DFT results

r2SCAN+rVV10 predicts that ZrSnSe3S (Pmn21) has an average QTAIM atomic volume of Zr of 13.2 Å3, an average QTAIM atomic volume of Sn of 16.5 Å3, an average QTAIM atomic volume of Se of 31.7 Å3 and an average QTAIM atomic volume of S of 29.6 Å3.
r2SCAN predicts that Fe1 Ir2 Rh1 (C2/m, No. 12) has a magnitude of ms(Fe) with SOC of 3.22 μB.
r2SCAN+rVV10 predicts that Cl6 Hg1 Pu1 Tl2 (R3, No. 146) has a Nv at 300 K of 8.8e+19 cm⁻³, an energy separation to the next valence band of the same spin of 0.22 eV and an energy spacing ΔE between the α- and β-spin valence-band tops of 0.13 eV.
r2SCAN predicts that Cr6 Ge6 Hf1 (Amm2, No. 38) has a modulus of rigidity (G) of 88.5 GPa, an elastic modulus (E) of 200 GPa, a transverse contraction ratio of 0.13, a density ρ of 7.92 g/cm3, a bulk modulus of elasticity of 87.9 GPa and a universal elastic anisotropy index of 0.13.
r2SCAN predicts that Sr2Rh4InSb3 (P-4m2) has a 5s-projected electron count per Sb site in the occupied bands of 1.6, an occupied Sb 5s band center relative to the Fermi level of -10.14 eV, a 5p-projected electron count per Sb site in the occupied bands of 3.5 and an occupied Sb 5p band center relative to the Fermi level of -3.68 eV.
r2SCAN+rVV10 predicts that Au1 Br4 Fr1 (P21/c, No. 14) has an average QTAIM atomic volume of Fr of 41.8 Å3, an average QTAIM atomic volume of Au of 24.3 Å3 and an average QTAIM atomic volume of Br of 37.3 Å3.
r2SCAN gives Cd1 F6 Sc1 Tl1 (Imma, No. 74) an electron effective mass along b of 1.0 m0, an a-axis electron effective mass of 1.8 m0 and a me* along c of 2.3 m0.
r2SCAN predicts that Ge2 Ru2 Sr1 (Fddd, No. 70) has an electric field gradient Vzz at Sr of 6.31 ×10²¹ V/m², an asymmetry parameter η of the Sr EFG tensor of 0.62, a size of the Sr NMR quadrupolar coupling CQ of 46.5 MHz, a highest nuclear quadrupole resonance frequency of strontium of 7.51 MHz, an electric field gradient Vzz at Ru of 7.20 ×10²¹ V/m² and an asymmetry parameter η of the Ru EFG tensor of 0.16.